r²SCAN predicts that O impurity at the Σ5 (310)[001] symmetric tilt grain boundary in face-centered cubic Al (Γ = 1/1.01 atoms/nm²) (remark: not checked against measurements) has a free-surface segregation energy from an interstitial site in bulk Al (negative if bound) (solute at its most stable site on either fracture surface) of -0.53 eV.